Relaxed structures from a DFT study of Be on Si's site at the perfect 60° dislocation in Si (Fd-3m)

They can include metastable forms and reference structures, such as a clean host or a free molecule. Learned potentials proposed many of the starting structures, and made any amorphous part.

The defect in the dipole's cell (BeSi575), relaxed in r2SCAN:
576
Lattice="18.2425 -18.9558 -1.0481 21.6862 18.9558 0.6063 0 0 15.3992" pbc="T T T"
Si 23.851 -0.387 -0.157
Si 17.632 -2.763 -0.058
Si 26.011 0.418 -0.14
Si 19.805 -16.2 -0.001
Si 22.096 -15.402 0.016
Si 20.05 -6.719 0.049
Si 15.48 -3.6 0.005
Si 22.119 -3.552 -0.027
Si 24.333 -2.733 -0.003
Si 15.441 -15.431 0.051
Si 15.617 -13.081 0.12
Si 22.265 -13.035 0.066
Si 24.542 -12.275 0.11
Si 17.827 -12.25 0.078
Si 17.882 -9.889 0.099
Si 24.59 -9.881 0.109
Si 20.095 -9.084 0.078
Si 13.49 -6.84 0.137
Si 26.842 -6.659 0.127
Si 15.634 -5.955 0.082
Si 22.264 -5.922 0.051
Si 29.095 -3.321 0.149
Si 11.3 -3.172 0.139
Si 13.515 -9.163 0.163
Si 26.849 -9.083 0.171
Si 29.097 -5.771 0.191
Si 11.31 -9.899 0.324
Si 31.531 -2.64 0.347
Si 10.896 -0.924 0.329
Si 32.206 -0.324 0.431
Si 9.127 -6.135 0.474
Si 38.783 -0.425 0.502
Si 34.48 0.4 0.506
Si 6.912 -6.775 0.596
Si 9.145 -3.85 0.582
Si 4.989 -2.741 0.75
Si 34.896 2.741 0.707
Si 30.508 3.839 0.716
Si 32.969 6.743 0.852
Si 5.432 -0.407 0.963
Si 7.708 0.312 1.035
Si 1.135 0.413 0.965
Si 30.734 6.115 0.953
Si 29.016 0.856 1.129
Si 8.4 2.62 1.131
Si 28.594 9.877 1.124
Si 28.32 3.039 1.272
Si 10.849 3.288 1.344
Si 10.845 5.74 1.3
Si 26.451 6.83 1.314
Si 13.091 9.054 1.32
Si 26.398 9.143 1.307
Si 24.303 13.072 1.346
Si 17.691 5.91 1.445
Si 24.319 5.937 1.421
Si 13.101 6.629 1.367
Si 19.902 6.707 1.446
Si 19.845 9.071 1.408
Si 15.348 9.857 1.379
Si 22.055 9.877 1.383
Si 22.099 12.237 1.396
Si 15.392 12.252 1.372
Si 17.665 13.017 1.412
Si 24.456 15.423 1.413
Si 15.644 2.724 1.504
Si 17.857 3.545 1.529
Si 24.529 3.581 1.528
Si 17.828 15.387 1.455
Si 20.114 16.187 1.47
Si 22.365 2.746 1.561
Si 13.983 -0.457 1.676
Si 20.552 -0.413 1.74
Si 16.124 0.386 1.67
Si 27.188 -0.361 1.794
Si 22.732 0.401 1.757
Si 16.491 -16.237 1.949
Si 18.734 -15.399 1.933
Si 18.762 -3.568 1.883
Si 14.38 -2.808 1.925
Si 20.948 -2.762 1.876
Si 18.914 -13.04 1.991
Si 14.549 -12.261 2.048
Si 21.156 -12.24 1.99
Si 21.211 -9.873 2.002
Si 16.783 -9.099 2.028
Si 23.451 -9.088 2.023
Si 16.734 -6.745 2.007
Si 23.416 -6.709 1.988
Si 18.92 -5.929 1.966
Si 25.651 -5.899 2.029
Si 12.365 -3.905 2.042
Si 25.543 -3.517 1.956
Si 27.79 -2.656 2.026
Si 14.596 -9.925 2.083
Si 27.975 -9.928 2.116
Si 30.23 -6.63 2.142
Si 12.431 -6.188 2.115
Si 32.519 -5.887 2.245
Si 31.13 0.718 2.242
Si 10.225 -9.164 2.292
Si 32.637 -3.5 2.276
Si 34.983 -2.765 2.34
Si 10.226 -6.863 2.357
Si 35.485 -0.431 2.422
Si 37.755 0.379 2.444
Si 5.864 -5.956 2.545
Si 8.126 -2.946 2.542
Si 5.938 -3.63 2.643
Si 31.566 2.989 2.635
Si 33.824 3.636 2.6
Si 34.021 5.953 2.749
Si 10.849 -0.894 2.775
Si 2.182 -0.396 2.89
Si 4.472 0.408 2.931
Si 8.569 -0.665 2.956
Si 4.945 2.744 2.988
Si 29.694 6.825 2.956
Si 29.687 9.13 3.02
Si 7.297 3.464 3.058
Si 7.418 5.854 3.092
Si 27.531 6.051 3.231
Si 9.71 6.593 3.201
Si 11.965 9.893 3.227
Si 25.311 9.944 3.224
Si 12.161 2.624 3.326
Si 14.296 5.873 3.314
Si 23.2 6.726 3.337
Si 16.489 9.068 3.315
Si 23.143 9.082 3.303
Si 18.727 9.856 3.332
Si 18.776 12.225 3.335
Si 25.344 12.269 3.259
Si 21.016 13.028 3.331
Si 14.412 3.491 3.393
Si 27.597 3.723 3.372
Si 21.019 5.915 3.38
Si 16.532 6.687 3.356
Si 21.188 15.389 3.384
Si 23.431 16.222 3.367
Si 12.697 0.304 3.504
Si 19.023 2.747 3.475
Si 25.523 2.785 3.513
Si 21.211 3.557 3.466
Si 17.233 -0.423 3.638
Si 19.398 0.398 3.636
Si 23.931 -0.402 3.705
Si 26.097 0.474 3.711
Si 19.804 -16.195 3.846
Si 22.11 -3.561 3.823
Si 17.64 -2.767 3.798
Si 15.4 -15.43 3.858
Si 22.091 -15.394 3.862
Si 22.262 -13.029 3.913
Si 17.82 -12.255 3.921
Si 17.877 -9.893 3.945
Si 20.091 -9.089 3.925
Si 20.046 -6.724 3.896
Si 15.639 -5.956 3.937
Si 22.26 -5.929 3.9
Si 15.492 -3.601 3.85
Si 11.223 -2.996 3.852
Si 24.326 -2.751 3.85
Si 15.604 -13.078 3.952
Si 24.539 -12.27 3.957
Si 24.589 -9.879 3.957
Si 13.535 -9.181 4.044
Si 26.847 -9.084 4.02
Si 13.509 -6.87 4.042
Si 26.838 -6.661 3.977
Si 29.092 -5.78 4.042
Si 29.083 -3.335 3.997
Si 11.328 -9.901 4.185
Si 31.5 -2.643 4.178
Si 32.035 -0.299 4.182
Si 9.135 -6.095 4.311
Si 34.377 0.409 4.303
Si 6.921 -6.754 4.437
Si 9.137 -3.796 4.405
Si 38.795 -0.431 4.355
Si 34.833 2.747 4.494
Si 5.014 -2.743 4.616
Si 30.76 3.793 4.721
Si 32.997 6.747 4.72
Si 1.123 0.419 4.808
Si 30.782 6.091 4.844
Si 5.531 -0.418 4.853
Si 7.878 0.292 4.973
Si 8.434 2.627 4.993
Si 28.596 9.893 4.972
Si 26.423 6.857 5.133
Si 26.392 9.169 5.125
Si 10.867 3.296 5.205
Si 10.853 5.744 5.155
Si 13.107 6.63 5.22
Si 13.094 9.054 5.173
Si 15.35 9.854 5.232
Si 22.054 9.877 5.235
Si 15.395 12.247 5.225
Si 22.1 12.238 5.249
Si 24.308 13.069 5.209
Si 28.697 2.973 5.313
Si 17.686 5.906 5.298
Si 24.297 5.943 5.266
Si 19.898 6.704 5.302
Si 19.844 9.069 5.261
Si 17.668 13.012 5.263
Si 17.832 15.379 5.305
Si 24.471 15.423 5.278
Si 20.114 16.182 5.317
Si 15.632 2.724 5.353
Si 22.297 2.746 5.426
Si 17.851 3.539 5.382
Si 24.432 3.589 5.413
Si 13.853 -0.501 5.499
Si 16.021 0.376 5.506
Si 20.558 -0.419 5.572
Si 22.721 0.404 5.573
Si 18.763 -3.574 5.737
Si 20.946 -2.766 5.727
Si 27.24 -0.334 5.7
Si 16.461 -16.229 5.773
Si 18.716 -15.401 5.771
Si 18.907 -13.042 5.839
Si 21.152 -12.244 5.84
Si 23.413 -6.712 5.839
Si 18.928 -5.932 5.818
Si 12.294 -3.733 5.806
Si 25.541 -3.519 5.808
Si 14.383 -2.81 5.762
Si 14.58 -12.274 5.907
Si 14.621 -9.948 5.944
Si 21.208 -9.876 5.852
Si 16.794 -9.096 5.88
Si 23.45 -9.091 5.873
Si 16.744 -6.741 5.858
Si 12.386 -6.059 5.932
Si 25.649 -5.901 5.882
Si 27.788 -2.651 5.872
Si 27.975 -9.923 5.965
Si 30.231 -6.625 5.992
Si 10.235 -9.14 6.134
Si 32.518 -5.874 6.087
Si 32.636 -3.48 6.114
Si 10.22 -6.837 6.198
Si 34.981 -2.756 6.178
Si 35.445 -0.415 6.226
Si 31.36 0.649 6.205
Si 37.733 0.385 6.269
Si 5.883 -5.953 6.4
Si 8.189 -2.946 6.415
Si 29.084 0.877 6.403
Si 5.984 -3.622 6.506
Si 33.979 3.627 6.499
Si 31.795 2.937 6.576
Si 34.06 5.952 6.61
Si 2.16 -0.389 6.721
Si 4.431 0.421 6.74
Si 4.941 2.751 6.829
Si 29.702 6.856 6.802
Si 8.771 -0.722 6.913
Si 7.294 3.48 6.898
Si 7.415 5.865 6.937
Si 29.697 9.156 6.865
Si 9.709 6.6 7.05
Si 27.566 3.895 7.121
Si 27.5 6.179 7.059
Si 11.966 9.897 7.078
Si 25.33 9.914 7.086
Si 25.364 12.252 7.112
Si 12.17 2.595 7.189
Si 14.296 5.866 7.169
Si 21.025 5.913 7.235
Si 16.531 6.682 7.211
Si 23.207 6.733 7.195
Si 16.488 9.062 7.167
Si 23.147 9.086 7.157
Si 18.726 9.853 7.185
Si 18.773 12.222 7.188
Si 21.011 13.024 7.182
Si 21.18 15.386 7.233
Si 23.415 16.229 7.208
Si 19.01 2.745 7.34
Si 25.565 2.79 7.32
Si 14.419 3.483 7.253
Si 21.191 3.553 7.343
Si 12.763 0.28 7.429
Si 17.23 -0.419 7.455
Si 23.827 -0.407 7.539
Si 19.407 0.397 7.47
Si 25.966 0.436 7.535
Si 17.632 -2.762 7.642
Si 19.792 -16.197 7.692
Si 15.465 -15.432 7.741
Si 22.087 -15.401 7.711
Si 20.047 -6.724 7.75
Si 15.481 -3.596 7.706
Si 22.109 -3.565 7.673
Si 24.317 -2.745 7.697
Si 15.623 -13.081 7.819
Si 22.261 -13.034 7.764
Si 17.83 -12.25 7.777
Si 24.54 -12.274 7.809
Si 17.883 -9.891 7.798
Si 24.589 -9.88 7.809
Si 20.095 -9.088 7.778
Si 13.499 -6.828 7.838
Si 26.843 -6.656 7.827
Si 15.641 -5.949 7.782
Si 22.259 -5.93 7.752
Si 29.096 -3.312 7.848
Si 11.302 -3.172 7.839
Si 13.536 -9.147 7.864
Si 26.848 -9.082 7.871
Si 29.097 -5.767 7.892
Si 11.337 -9.876 8.029
Si 31.536 -2.638 8.042
Si 10.897 -0.923 8.028
Si 32.222 -0.328 8.127
Si 9.129 -6.136 8.174
Si 38.78 -0.421 8.198
Si 34.495 0.395 8.199
Si 6.914 -6.775 8.296
Si 9.146 -3.851 8.281
Si 4.989 -2.739 8.446
Si 34.934 2.732 8.392
Si 30.795 3.845 8.54
Si 33.018 6.774 8.561
Si 5.431 -0.405 8.661
Si 7.708 0.313 8.734
Si 1.131 0.415 8.663
Si 30.806 6.13 8.683
Si 29.045 0.916 8.845
Si 8.399 2.621 8.83
Si 28.598 9.875 8.83
Si 28.65 3.168 9.012
Si 10.85 3.288 9.045
Si 10.846 5.74 9
Si 26.449 6.822 9.045
Si 13.092 9.053 9.021
Si 26.401 9.141 9.007
Si 24.302 13.075 9.044
Si 24.31 5.938 9.122
Si 13.102 6.628 9.068
Si 19.847 9.07 9.113
Si 15.348 9.858 9.079
Si 22.057 9.875 9.09
Si 22.099 12.237 9.098
Si 15.392 12.254 9.071
Si 17.665 13.02 9.111
Si 24.455 15.426 9.111
Si 15.655 2.727 9.219
Si 24.483 3.588 9.249
Si 17.696 5.909 9.152
Si 19.908 6.705 9.156
Si 17.827 15.39 9.153
Si 20.112 16.19 9.168
Si 22.337 2.747 9.285
Si 17.873 3.546 9.255
Si 13.986 -0.454 9.378
Si 20.551 -0.414 9.442
Si 16.128 0.388 9.374
Si 27.194 -0.296 9.477
Si 22.728 0.402 9.459
Si 18.735 -15.398 9.635
Si 18.761 -3.567 9.583
Si 14.383 -2.804 9.626
Si 20.947 -2.763 9.576
Si 16.494 -16.236 9.654
Si 18.915 -13.039 9.693
Si 21.157 -12.239 9.691
Si 21.213 -9.871 9.703
Si 16.791 -9.096 9.729
Si 23.453 -9.084 9.723
Si 16.737 -6.742 9.708
Si 23.419 -6.704 9.689
Si 18.922 -5.928 9.667
Si 25.655 -5.889 9.728
Si 12.368 -3.9 9.743
Si 25.549 -3.503 9.652
Si 27.79 -2.613 9.71
Si 14.567 -12.258 9.753
Si 14.607 -9.922 9.785
Si 27.974 -9.927 9.815
Si 30.231 -6.628 9.84
Si 12.436 -6.182 9.816
Si 32.52 -5.885 9.943
Si 31.169 0.712 9.946
Si 10.236 -9.154 9.992
Si 32.637 -3.498 9.975
Si 34.983 -2.763 10.04
Si 10.231 -6.855 10.058
Si 35.488 -0.43 10.124
Si 37.757 0.381 10.145
Si 5.864 -5.948 10.241
Si 8.127 -2.944 10.241
Si 5.938 -3.624 10.339
Si 33.956 3.62 10.335
Si 31.759 2.939 10.402
Si 10.85 -0.889 10.473
Si 34.048 5.949 10.456
Si 2.179 -0.393 10.589
Si 4.469 0.408 10.629
Si 8.57 -0.663 10.655
Si 4.938 2.745 10.685
Si 29.718 6.836 10.66
Si 29.699 9.139 10.724
Si 7.292 3.464 10.755
Si 7.416 5.854 10.791
Si 9.708 6.593 10.9
Si 11.965 9.894 10.926
Si 25.315 9.948 10.924
Si 12.161 2.625 11.027
Si 14.297 5.874 11.016
Si 27.558 6.05 10.952
Si 16.489 9.07 11.015
Si 23.151 9.08 11.009
Si 18.727 9.858 11.033
Si 18.775 12.228 11.035
Si 25.346 12.273 10.954
Si 21.015 13.03 11.031
Si 14.412 3.492 11.098
Si 27.7 3.724 11.057
Si 21.038 5.914 11.09
Si 16.533 6.689 11.058
Si 23.221 6.722 11.053
Si 21.186 15.392 11.083
Si 23.429 16.224 11.065
Si 12.697 0.307 11.204
Si 19.067 2.754 11.21
Si 25.615 2.804 11.189
Si 21.274 3.562 11.224
Si 17.24 -0.417 11.341
Si 19.408 0.403 11.342
Si 23.944 -0.393 11.4
Si 26.109 0.484 11.412
Si 22.117 -3.555 11.522
Si 17.644 -2.762 11.499
Si 24.333 -2.743 11.547
Si 19.803 -16.195 11.55
Si 15.436 -15.432 11.59
Si 22.09 -15.394 11.564
Si 22.263 -13.03 11.615
Si 17.826 -12.252 11.627
Si 17.881 -9.891 11.648
Si 20.095 -9.086 11.627
Si 20.05 -6.72 11.597
Si 15.642 -5.953 11.638
Si 22.264 -5.924 11.6
Si 15.496 -3.597 11.551
Si 11.225 -2.99 11.552
Si 15.613 -13.078 11.661
Si 24.539 -12.27 11.657
Si 24.589 -9.878 11.657
Si 13.538 -9.179 11.743
Si 26.847 -9.082 11.719
Si 13.512 -6.868 11.743
Si 26.84 -6.657 11.675
Si 29.091 -5.772 11.736
Si 29.083 -3.324 11.687
Si 11.332 -9.902 11.883
Si 31.502 -2.645 11.881
Si 32.047 -0.307 11.889
Si 9.14 -6.085 12.01
Si 34.387 0.408 12.012
Si 6.925 -6.734 12.133
Si 9.139 -3.788 12.106
Si 38.793 -0.429 12.058
Si 34.887 2.736 12.244
Si 5.014 -2.742 12.315
Si 30.776 3.774 12.384
Si 32.997 6.744 12.415
Si 1.122 0.419 12.51
Si 5.53 -0.417 12.552
Si 30.785 6.075 12.551
Si 7.877 0.292 12.672
Si 8.43 2.627 12.69
Si 28.602 9.919 12.665
Si 26.404 9.187 12.822
Si 10.862 3.296 12.903
Si 10.851 5.745 12.854
Si 13.104 6.631 12.918
Si 26.467 6.886 12.852
Si 13.093 9.055 12.871
Si 15.349 9.857 12.931
Si 22.057 9.877 12.937
Si 15.394 12.25 12.924
Si 22.101 12.24 12.948
Si 24.309 13.07 12.906
Si 28.709 3.007 13.047
Si 17.691 5.907 12.998
Si 24.353 5.948 12.977
Si 19.904 6.704 13.003
Si 19.846 9.07 12.96
Si 17.667 13.015 12.963
Si 17.831 15.382 13.007
Si 24.471 15.424 12.975
Si 20.113 16.185 13.019
Si 15.635 2.726 13.055
Si 17.856 3.54 13.087
Si 13.854 -0.498 13.199
Si 16.023 0.378 13.206
Si 22.473 2.774 13.18
Si 24.681 3.613 13.188
Si 20.581 -0.398 13.274
Si 22.755 0.416 13.279
Si 18.773 -3.563 13.436
Si 20.959 -2.751 13.426
Si 27.25 -0.342 13.395
Si 16.478 -16.232 13.501
Si 18.727 -15.402 13.486
Si 18.911 -13.042 13.543
Si 21.155 -12.243 13.543
Si 23.416 -6.709 13.539
Si 18.932 -5.925 13.518
Si 12.297 -3.729 13.506
Si 25.547 -3.517 13.505
Si 14.385 -2.807 13.462
Si 14.573 -12.275 13.61
Si 14.618 -9.949 13.646
Si 21.21 -9.874 13.553
Si 16.792 -9.094 13.581
Si 23.451 -9.089 13.574
Si 16.746 -6.738 13.558
Si 12.389 -6.054 13.631
Si 25.651 -5.899 13.581
Si 27.794 -2.655 13.568
Si 27.975 -9.923 13.664
Si 30.23 -6.622 13.688
Si 10.238 -9.128 13.827
Si 32.517 -5.874 13.789
Si 32.634 -3.481 13.818
Si 10.224 -6.828 13.897
Si 34.98 -2.756 13.883
Si 35.443 -0.417 13.937
Si 31.35 0.64 13.905
Si 37.733 0.385 13.978
Si 5.883 -5.949 14.1
Si 8.188 -2.944 14.115
Si 29.081 0.883 14.077
Si 5.982 -3.62 14.206
Si 33.944 3.627 14.214
Si 31.745 2.933 14.276
Si 34.048 5.95 14.311
Si 2.162 -0.391 14.421
Si 4.433 0.419 14.441
Si 4.942 2.75 14.529
Si 29.664 6.891 14.474
Si 8.771 -0.721 14.613
Si 7.295 3.479 14.598
Si 7.416 5.864 14.637
Si 29.701 9.18 14.553
Be 27.84 4.032 14.714
Si 9.709 6.6 14.749
Si 27.499 6.11 14.762
Si 11.965 9.899 14.775
Si 25.333 9.919 14.783
Si 25.363 12.255 14.811
Si 12.163 2.594 14.884
Si 14.409 3.482 14.947
Si 14.293 5.866 14.866
Si 21.038 5.915 14.932
Si 16.528 6.684 14.907
Si 23.222 6.728 14.892
Si 16.486 9.064 14.865
Si 23.153 9.084 14.854
Si 18.724 9.855 14.882
Si 18.773 12.223 14.886
Si 21.011 13.026 14.881
Si 21.18 15.387 14.932
Si 23.416 16.227 14.908
Si 19.036 2.747 15.028
Si 21.23 3.555 15.029
Si 12.761 0.28 15.127
Si 17.233 -0.419 15.153
Si 19.412 0.398 15.167
Si 25.924 2.808 15.188
